Calculations on the (112̄0) facet of trigonal AuCuSn₂ [P3̄m1] (film thickness 4.3 Å) with DFT-PBE yield a nearest-neighbor distance averaged over all atoms of 2.644 Å, a film thickness measured between the outermost atomic centers of 2.472 Å and a min. internuclear distance of 2.636 Å.
With DFT-PBEsol, we obtain for the (110) surface of GaAlP2 [Pmc21] (10.0 Å film) a nearest-neighbor distance averaged over all atoms of 2.316 Å, a film thickness measured between the outermost atomic centers of 8.212 Å and a min. internuclear distance of 2.246 Å.
With DFT-PBEsol, we obtain for the (001) facet of zincospiroffite (Zn₂Te₃O₈) (film thickness 5.8 Å) a nearest-neighbor distance averaged over all atoms of 1.884 Å, a film thickness measured between the outermost atomic centers of 4.985 Å and a min. internuclear distance of 1.855 Å.
With DFT-PBE, we obtain for the (112̄0) facet of trigonal InAlPSb [P3m1] (film thickness 6.4 Å) a nearest-neighbor distance averaged over all atoms of 2.516 Å, a film thickness measured between the outermost atomic centers of 5.214 Å and a min. internuclear distance of 2.351 Å.